First-principles data

Q: What does r2SCAN+U give for the (100) surface of GeVO4 (I41md) (ending in O over GeVO2, from the bulk band edges)?
A: The valence band maximum below the vacuum level is 6.92 eV.

Q: What does HSE06 hybrid DFT give for the (10-1) face of BaMo3O10 (barium trimolybdate) (P2_1/c, no. 14) (terminated by 2 O over O, Mo, MoO, O, half a plane of O, Ba, O, Mo, 2 O, O, 2 O, O and Mo, pattern: 1 of 2 that end so, from the bulk band edges)?
A: The valence band maximum below the vacuum level is 9.50 eV.

Task: estimate the HSE06 hybrid DFT result for the C12H12BN8Tl (-111) surface (P-1, no. 2) (terminated by N (out of C2N2H) over H (out of C2H), CH (out of CH2), C, H, H (out of CH2), 2 H, 2 C (out of C2H), C2NH (out of C2N2H) and N, from the bulk band edges).
Answer: valence band maximum below the vacuum level 6.92 eV

Task: estimate the HSE06 hybrid DFT result for the (11-20) face of lanthanum iron aluminum sulfide (La3FeAlS7) (P6_3, no. 173) (terminated by La over La, from the bulk band edges).
Answer: valence band maximum below the vacuum level 4.38 eV

Task: estimate the r2SCAN+rVV10 result for the SrGeS3 (11-1) surface (C2/m, no. 12) (terminated by S over S and GeS, from the bulk band edges).
Answer: valence band maximum below the vacuum level 6.09 eV

Q: What does r2SCAN meta-GGA give for the (100) face of scandium tungsten oxide (Sc2WO6) (P4_2/mnm, no. 136) (terminated by O over 2 O, from the bulk band edges)?
A: The valence band maximum below the vacuum level is 7.85 eV.

Q: What does r2SCAN meta-GGA give for the rock salt yttrium nitride (210) surface (terminated by YN over YN, from the bulk band edges)?
A: The valence band maximum below the vacuum level is 3.36 eV.

Task: estimate the HSE06 hybrid DFT result for the (110) face of calcium metaborate(II) (terminated by Ca over O, from the bulk band edges).
Answer: valence band maximum below the vacuum level 5.63 eV

Q: What does r2SCAN+rVV10 give for the Cs2Hg3I8·H2O (010) surface (Cm, no. 8) (terminated by HgI over I, from the bulk band edges)?
A: The valence band maximum below the vacuum level is 6.47 eV.

Q: What does HSE06 hybrid DFT give for the (10-11) face of strontium magnesium phosphide (SrMg2P2) (P-3m1, no. 164) (terminated by Mg over P, from the bulk band edges)?
A: The valence band maximum below the vacuum level is 4.11 eV.

Task: estimate the HSE06 hybrid DFT result for the (110) face of indium aluminum arsenide (In3AlAs4) (P-43m, no. 215) (terminated by As over 2 In, from the bulk band edges).
Answer: valence band maximum below the vacuum level 5.36 eV

Task: estimate the r2SCAN+rVV10 result for the (010) surface of CuZn(OH)3Cl (P21/m) (ending in half a plane of H over half a plane of O, half a plane of Cu, half a plane of O, half a plane of H and ZnOHCl, from the bulk band edges).
Answer: valence band maximum below the vacuum level 6.02 eV

Task: estimate the r2SCAN meta-GGA result for the huntite-type YAB (10-11) surface (terminated by O over O and Al, from the bulk band edges).
Answer: valence band maximum below the vacuum level 8.01 eV

Q: What does r2SCAN+rVV10 give for the (001) face of magnesium mercury telluride (MgHg4Te5) (I-4m2, no. 119) (terminated by half a plane of Hg over Te, Hg, Te, Hg, Te and Hg, from the bulk band edges)?
A: The valence band maximum below the vacuum level is 5.00 eV.

Task: estimate the HSE06 hybrid DFT result for the SrBaSeS (10-11) surface (R3m, no. 160) (terminated by half a plane of Se over Ba, from the bulk band edges).
Answer: valence band maximum below the vacuum level 5.36 eV

Q: What does HSE06 hybrid DFT give for the (001) face of potassium copper aluminum fluoride (KCuAlF6) (Pnma, no. 62) (terminated by K over 3 F, from the bulk band edges)?
A: The valence band maximum below the vacuum level is 7.95 eV.